{"formula": "InN(0001) with H background coverage around the reaction site", "case": "reaction H2O(g) + C2H5* → OH* + C2H6(g) (exchange with a surface group; the molecule's H atom bonds to the surface group's C atom, and the rest of the molecule stays on the surface) at a surface In atom, three out of four top-layer atoms carry H, as does an In next to the site, 1.30 nm² simulation cell", "xc": "r2SCAN+rVV10", "H-C distance at the transition state (a bond that the reaction forms) [Å]": 1.41, "O-H distance at the transition state (a bond that the reaction breaks) [Å]": 1.26, "In-C distance at the transition state (a bond that the reaction breaks) [Å]": 2.39, "lower bound on the transition state's imaginary frequency [cm-1]": 1227}
{"formula": "GaSb", "sg": "#216", "case": "stretched along [111] with all other stress components relaxed to a constant 8 GPa hydrostatic pressure, stress and strain in excess of their hydrostatic values", "xc": "r2SCAN meta-GGA", "stiffness of the softest long-wavelength acoustic wave (at 17.5% tensile strain) [GPa]": 6.0}